amorphous Al2O3 with 7.2 F per nm², Cl atom (bonded to Al, and to Al of the surface) of intact adsorbed AlCl3, coverage 0.90 per nm²
functional: r2SCAN+rVV10
remark: one small patch, and a learned potential made the glass; the surface is metastable, as it has a lower form; a bond of the surface opens
bond distance R(Cl–Al): 2.24 Å
distance from adsorbate Cl to the bonded surface Al atom: 2.36 Å
height above the topmost non-hydrogen atom of the adsorbate-free surface: 0.6 Å

clean RuAl(110), Cl atom (bonded to Al and 2 Ru of the surface; one of 2 alike) of reacted SnCl4 (split into Cl2Sn (on Ru) and 2 × Cl (on Al and Ru)), coverage 1.00 per nm²
functional: r2SCAN+rVV10
remark: other products may be lower
distance from adsorbate Cl to the bonded surface Al atom: 2.40 Å
shortest adsorbate–surface Cl–Ru distance: 2.47 Å
longest adsorbate–surface Cl–Ru bond: 2.49 Å
height above the topmost non-hydrogen atom of the adsorbate-free surface: 1.9 Å

clean NiAl(110), Cl atom (bonded to Al) of intact adsorbed AlCl3, coverage 1.08 per nm²
functional: r2SCAN+rVV10
bond distance R(Cl–Al): 2.11 Å
height above the topmost non-hydrogen atom of the adsorbate-free surface: 3.5 Å

clean monoclinic HfO2(-111) slab, Cl atom (bonded to Al, and to Hf of the surface) of intact adsorbed AlMe2Cl, coverage 0.76 per nm²
functional: r2SCAN+rVV10
bond distance R(Cl–Al): 2.30 Å
distance from adsorbate Cl to the bonded surface Hf atom: 2.68 Å
height above the topmost non-hydrogen atom of the adsorbate-free surface: 1.3 Å